Calculated properties

RuNbPb2O6 in P4/mmm, tetragonal was studied in SevenNet-l3i5 (machine-learned potential), where its lowest optical phonon at the zone centre (negative if imaginary) equals -82.65 cm⁻¹.
Y4LaN5 in R-3m, rhombohedral was studied in PBE, where its shear modulus (Hill average) equals 105.2 GPa, its Young's modulus (Hill average) equals 255.7 GPa, its elastic constant C11 equals 286.6 GPa, its elastic constant C12 equals 79.19 GPa and its elastic constant C13 equals 78.27 GPa.
MoSSe in P-6m2 was studied in LDA, where its volume equals 18 Å³/atom.
Sc2Y2BN5 in I4/mmm, tetragonal was studied in PET-OMAD-S (machine-learned potential), where its formation energy equals -1.3 eV/atom.
Experiment gives Al0.5In0.5N (alloy, wurtzite, P63mc) an optical gap of 2.56 eV (film, sputtered on sapphire, degenerate n-type 10^20-10^21 cm-3, Burstein-Moss shifted). Within r²SCAN+D3(BJ), InAlN2 in Cm, monoclinic (+1.5% biaxial strain parallel to (001)) is found to have a calculated band gap of 1.6 eV.
Within PET-OMat-S (machine-learned potential), Al5Co2MnPtAu in Pm is found to have a bulk modulus of 139 GPa.
Within PBE+D3(BJ), ZnSn2MgO4 in P4/nmm, tetragonal (at 2 GPa) is found to have a volume of 14 Å³/atom.
Al3GaO6 in Pm, monoclinic was studied in rSCAN, where its mean electron effective mass equals 0.35 m_e.
In the lab, unstrained Ta5Ge3 (α, tetragonal, I4/mcm) shows a = 6.6, c = 12.01 Å. Ta5Ge3 in I4/mcm, tetragonal (uniaxial strain ∥ [110]: -0.5%) was studied in PBE, where its lattice constant a equals 6.653 Å, its lattice constant c equals 12.12 Å, its density equals 13.90 g/cm³, its mean distance to the nearest neighbour equals 2.645 Å, its shortest distance from Ge to its first shell of neighbours equals 2.565 Å and its longest distance from Ge to its first shell of neighbours equals 3.030 Å.
Experiment gives HgO (Pnma) a band gap of 1.9 eV (montroydite). montroydite (HgO) in Pnma was studied in PBEsol+D3(BJ), where its calculated band gap equals 1.1 eV.
CrMo5Zr2N8 in P2/m, monoclinic (at 3 GPa) was studied in PBEsol, where its density of states within about 0.4 eV of the Fermi level equals 0.445 states/eV per atom.
VBiSi2S2 in P4mm, tetragonal was studied in PBEsol, where its density of states within about 0.2 eV of the Fermi level equals 0.544 states/eV per atom, its spin polarisation near the Fermi level equals 41.09 % and its largest spin moment on one atom equals 0.826 μB.